Simulation summary

InGaZnO4 (P2/m), Cr on Ga's site, Ga and Zn ordered in rows, charge +1, spin 1, about Cs symmetry, nucleus: In with 6 O at 2.14 to 2.23 Å, 3.61 Å from the atom with the most spin, mean of 2 alike
functional: HSE06 hybrid DFT
remark: the isotropic part lacks core polarization
principal ¹¹⁵In hyperfine value (smallest in size): 13.8 MHz
principal ¹¹⁵In hyperfine value (middle in size): 14.0 MHz
principal ¹¹⁵In hyperfine value (largest in size): 17.6 MHz

α-In₂Se₃ bilayer whose upper layer (4-fold side up) shifts laterally from BaCcB to CbAaC over an AbBcA lower layer (4-fold side down), under a vertical pressure of 0.5 GPa, sites lettered from the bottom, anions in capitals
functional: r²SCAN+rVV10
remark: not checked against measurements; a layer's own planes slip at some shifts, so it may keep its form only by symmetry
lattice constant (fixed at the lone layer's): 4.028 Å
change in the electrostatic potential step (vacuum above minus below): -44.7 mV
switchable 2D polarization (half the magnitude of the change in the vertical dipole per area): 0.198 pC/m
peak interlayer shear stress: 428 MPa

wurtzite Al0.83Sc0.17N with Y on 4.17% of the cation sites, stress-free, one quasi-random Al38Sc8Y2N48 cell
functional: DFT (PBEsol)
remark: the same calculation in r2SCAN+rVV10 missed its lab check
optical permittivity perpendicular to c: 5.15
optical permittivity along c: 5.36

3C-SiC (F-43m), Bi on C's site, charge +1, no free-carrier scattering, 1e20 defects/cm³
functional: r²SCAN + T-matrix and Boltzmann transport
remark: this method missed its lab check on dopants that give free carriers; the defect's scattering is probably a little low
mean phonon-defect scattering rate (2 THz): 9.2 ns⁻¹
mean phonon-defect scattering rate (3 THz): 970 ns⁻¹
mean phonon-defect scattering rate (4 THz): 140 ns⁻¹
mean phonon-defect scattering rate (6 THz): 53 ns⁻¹
mean phonon-defect scattering rate (8 THz): 120 ns⁻¹
mean phonon-defect scattering rate (12 THz): 120 ns⁻¹

SiH₄ adsorbed on the CH₃CH(CH₃)O-precovered, Si-terminated C54-TiSi₂(111) surface (4.4 CH₃CH(CH₃)O/nm²), 1.36 nm² cell
functional: optB88-vdW//rev-vdW-DF2
remark: the same calculation in rev-vdW-DF2 missed its lab check on clean surfaces; the surface itself rearranges; the layer rearranges into a lower form than its reference; an adsorbed state may be short-lived; it may split as it lands; a pose with a barely broken bond is lower; the search may have missed a lower arrangement of the layer
change in adsorption energy from the clean surface (positive if weaker): 0.03 eV

hydrogen interstitial defect in amorphous In-Ga-Zn oxide of metal composition In:Ga:Zn = 3:1:1, 168-atom sample no. 3, Fermi level at the conduction band minimum, against ½H2
functional: DD-PBE0
remark: a learned potential made the glass; the activation energy is too high, to judge by measurements; corrected for the glass's own relaxation
lowest formation energy plus long-range migration barrier (charge +1): 0.41 eV

porous OSG (SiCOH) network of composition Si₂₇C₁₈O₄₅H₅₄ with three Si atoms for every two methyl groups, one NH3 molecule, at one cell's lowest site, centred 2.67 Å from the nearest atom of the undisturbed glass, closest contact H to H 2.64 Å, at rest
functional: r²SCAN+rVV10
remark: the glass is a bond-switching model
Bader charge of the molecule: 0.00 e
longest bond length in the molecule: 1.021 Å
largest displacement of an atom of the glass: 0.30 Å
strain energy of the glass: 0.03 eV

bare Mo(110), reaction MoCl5 → MoCl4* + Cl* at a full inhibitor layer of 3-hexyne (bound by hexyne → C6H9* + ½ H2; 3.3 per nm²), 1.54 nm² cell, gas at 10 Pa
functional: transition-state theory on r²SCAN+rVV10
remark: not checked against measurements; a product has no bond to the surface, and might desorb; each molecule is taken to wait as the bound ion; from a constrained structure, not a true saddle; the top may be a constrained point on the way into the layer; with estimated vibrations
log10 of the reverse rate constant in s⁻¹ (400 °C): 5.3

B₂Cu₅Pd₅ (F4̄3m), r2SCAN structure
functional: PBEsol + Boltzmann transport with a constant mean free path
remark: the same calculation in r2SCAN missed its lab check; may not be converged
apparent carrier density from the size of the mean Hall coefficient at 295 K: 3.74 ×10²² cm⁻³
Hall mobility at 295 K per nm of mean free path: 0.749 cm²/(V s)

alpha-quartz O₂Si (P3₂21), C-on-O substitution complexed with a C-on-O substitution, charge -1, C1 symmetry, local vibrational mode: the highest of 2, shared by the defect's C and C, in a phonon gap
functional: r2SCAN meta-GGA
remark: its lab check passed, but had no case like this
isotope shift of the harmonic wavenumber (¹³C in place of ¹²C at both of the defect's C): -21.7 cm-1

an isolated pair of neutral As and Tl atoms, lowest electronic state found, spin-unrestricted
functional: scalar-relativistic r²SCAN
expectation value of S² (2.4 Å apart): 2.01

Si(110) with a monolayer of H (one on each outermost Si atom), etch step (*Si)(*SiH)SiF2 + HF(g) + HF(g) → (*SiH)SiF3 + *SiH + HF(g) (HF breaking the Si-Si back bond, with a second HF as the proton's relay; once the site has reacted with 1 HF), 1.25 nm² cell
functional: transition-state theory on HSE06-D3(BJ)//r²SCAN+rVV10
remark: r2SCAN+rVV10 missed its lab check on barriers; a higher saddle may lie on the way
log10 of the rate constant of crossing the barrier in s⁻¹ (from the adsorbed state, 25 °C): -11.6
log10 of the rate constant of crossing the barrier in s⁻¹ (from the adsorbed state, 250 °C): -1.3
log10 of the rate constant of crossing the barrier in s⁻¹ (from the adsorbed state, 600 °C): 4.2